Calculated properties

crystal, space group, case, observed, functional, result
FeAlRh2O6, P-6m2, -, -, PBE+U, density 6.00 g/cm³
cubic Cs2 F6 Mo1 Na1, Fm-3m, -, -, r2SCAN+U, density 4.78 g/cm³; energy above competing phases -62 meV/atom
orthorhombic O3 W1, Pnma, -, "O3 W1 (P21/c): density = 7.16 g/cm³ (specific gravity), cohesive energy = 2439.8 kJ/mol, or 6.3217 eV per atom (atomisation enthalpy at 298 K)", r2SCAN+rVV10, density 7.86 g/cm³; energy above competing phases 72 meV/atom; cohesive energy 6.50 eV/atom
Mn2C, Pbcn, -, -, r²SCAN, density 6.43 g/cm³; energy above competing phases 25 meV/atom; cohesive energy 4.74 eV/atom; states at Fermi level 0.52 per eV per atom
orthorhombic Cu1 Hf1 K1 S3, Cmcm, -, -, r²SCAN, density 4.89 g/cm³; cohesive energy 4.81 eV/atom
monoclinic Mn4 O11 Sr4, Cm, -, -, r2SCAN+U, density 5.24 g/cm³; energy above competing phases 62 meV/atom
rhombohedral B4 Mo1 V1, R-3m, -, -, r²SCAN, density 6.24 g/cm³; energy above competing phases 2 meV/atom; cohesive energy 6.45 eV/atom; states at Fermi level 0.34 per eV per atom
tetragonal Fe1 Pd2 Te1, I4/mmm, -, -, r²SCAN, density 9.95 g/cm³; cohesive energy 3.82 eV/atom; states at Fermi level 0.121 per eV per atom
La2ScCrO6, C2/c, -, -, r²SCAN, density 6.27 g/cm³; energy above competing phases 18 meV/atom; cohesive energy 6.73 eV/atom
CaHf2SnO6, R-3, -, -, PBE, density 5.92 g/cm³; energy above competing phases 39 meV/atom; cohesive energy 6.58 eV/atom
Ca(ClO4)2, I-4m2, -, Ca(ClO4)2 (Pbca): density = 2.651 g/cm³ (298 K), r2SCAN+rVV10, density 2.72 g/cm³; cohesive energy 3.24 eV/atom
monoclinic Br8 Pt1 Sn1, P2, -, -, vdW-DF-cx, density 5.37 g/cm³
cubic antiperovskite Rb3AuO, -, -, -, r²SCAN, density 4.67 g/cm³; energy above competing phases 12 meV/atom; cohesive energy 2.45 eV/atom
2H-BaNiO3, P63/mmc, -, -, PBE, density 5.95 g/cm³; energy above competing phases -102 meV/atom; cohesive energy 4.89 eV/atom
tetragonal Ba1 Li1 Pb2 Pd1, P4/nmm, -, -, r²SCAN, density 8.08 g/cm³; energy above competing phases 52 meV/atom; cohesive energy 3.21 eV/atom; states at Fermi level 0.57 per eV per atom
tetragonal Ni3 Ta2, P4/mmm, -, -, r²SCAN, density 13.29 g/cm³; energy above competing phases 23 meV/atom; cohesive energy 6.26 eV/atom; states at Fermi level 0.44 per eV per atom
KCoO2, P3121, -, "KCoO2 (tetragonal, P4/nmm): density = 3.65 g/cm³ (powder, directly measured, not X-ray density)", r2SCAN+U, density 3.49 g/cm³; energy above competing phases 37 meV/atom
orthorhombic B4 Ni1, Pnnm, -, -, r²SCAN, density 4.57 g/cm³; cohesive energy 5.82 eV/atom; states at Fermi level 0.284 per eV per atom
rhombohedral Br1 La2 O2, R-3m, -, -, r2SCAN+rVV10, density 5.42 g/cm³; energy above competing phases 118 meV/atom; cohesive energy 6.26 eV/atom
triclinic Au2 Br1 I5, P1, -, -, r2SCAN+rVV10, density 6.39 g/cm³; energy above competing phases 14 meV/atom; cohesive energy 2.07 eV/atom
rhombohedral Al5 Co2 Ni6 Si3, R3, -, -, PBE, density 6.04 g/cm³; energy above competing phases 10 meV/atom; cohesive energy 4.95 eV/atom; states at Fermi level 0.20 per eV per atom
monoclinic K1 Ni1 O4 Sn1, C2/m, -, -, r²SCAN, density 4.62 g/cm³; energy above competing phases 41 meV/atom; cohesive energy 4.44 eV/atom
Ce2Au2ZnGe, Pmc21, -, -, r²SCAN, density 9.99 g/cm³; energy above competing phases 6 meV/atom; cohesive energy 4.14 eV/atom; states at Fermi level 0.51 per eV per atom
RbBeSbF6, P21, -, -, r²SCAN, density 3.59 g/cm³; energy above competing phases 33 meV/atom; cohesive energy 4.34 eV/atom
orthorhombic Mn1 P1 Pt1, Pnma, -, -, r²SCAN, density 10.55 g/cm³; energy above competing phases 199 meV/atom; cohesive energy 4.63 eV/atom; states at Fermi level 0.19 per eV per atom
monoclinic Fe3 Li4 O8, C2, -, -, r2SCAN+U, density 3.96 g/cm³; energy above competing phases 77 meV/atom
double perovskite Sr2ZnMoO6, I4/m, -, -, r²SCAN, density 5.79 g/cm³; energy above competing phases 0 meV/atom; cohesive energy 5.37 eV/atom
double perovskite La2MgSnO6, -, -, -, r²SCAN, density 6.61 g/cm³; energy above competing phases -13 meV/atom; cohesive energy 6.06 eV/atom
KMgAlP2, C2/m, -, -, LAK, density 2.13 g/cm³
orthorhombic As4 Cs2 Fe3 Na1, Ibam, -, -, r²SCAN, density 4.33 g/cm³; cohesive energy 2.90 eV/atom
orthorhombic Ag1 Cd1 F5 Zn1, Pmmm, spin-unpolarized, -, r2SCAN+U, density 4.44 g/cm³
GeAs, P63mc, -, "GeAs (tetragonal high-pressure phase (distorted NaCl), quenched, I4mm): density = 6.1 g/cm³ (X-ray density)", r2SCAN+D4, density 5.31 g/cm³; energy above competing phases 81 meV/atom; states at Fermi level 0.12 per eV per atom